DFT results

With rev-vdW-DF2, we obtain for SiH3Br* → SiH3* + Br* on the Si-terminated tetragonal MoSi2(112) surface (remark: not checked against measurements) a ΔrE for separately adsorbed species of -1.21 eV.
Calculations on an O atom (bonded to 2 In and 2 Zn; 2.70 Å from the defect) at interstitial H (charge -1; as H on metal; nearest metals Zn at 1.7 Å, In at 1.8 Å, Zn at 2.6 Å, Ga at 3.2 Å and Zn at 3.2 Å) in amorphous In-Ga-Zn oxide (In:Ga:Zn = 1:1:4) with r²SCAN (remark: such values missed their lab check; a learned potential made the glass; usually not the lowest form at this charge) yield a ¹⁷O quadrupolar coupling constant C_Q of -2.79 MHz and an asymmetry ηQ of the quadrupole coupling tensor of 0.07.
Calculations on a zero-bias junction of w-Zn0.67Mg0.33O(0001) with Ti-terminated TiN(111) on both sides (monodomain ordered-alloy slab of 8 cation planes, minority cations forming zigzag chains, NaCl-structure TiN strained to be commensurate with the slab) with RPBE on r²SCAN+rVV10 geometries (remark: the same calculation in HSE06 missed its lab check; the electrode is strained by up to 6.1%; an interface reacted; carriers spilled into the film in r2SCAN+rVV10, so barriers and fields reflect a pinned band edge, not the interface) yield a Φn (P pointing away from the interface) of -1.16 eV, an electron Schottky barrier height with polarization pointing toward the interface of 0.23 eV, a hole Schottky barrier height with polarization pointing away from the interface of 2.97 eV and a hole Schottky barrier height with polarization pointing toward the interface of 1.57 eV.
Calculations on an O atom (bonded to 2 Ga and 2 Zn; 2.61 Å from the defect) at interstitial H (charge -1; as H on metal; nearest metals Zn at 1.6 Å, Zn at 1.9 Å, Zn at 2.6 Å, Ga at 2.8 Å and Zn at 3.2 Å) in In-Ga-Zn oxide (amorphous, 1:1:2 metal atomic ratio) with LAK on r²SCAN geometries (remark: such values missed their lab check; a learned potential made the glass; usually not the lowest form at this charge) yield a ¹⁷O quadrupolar coupling constant C_Q of 2.69 MHz.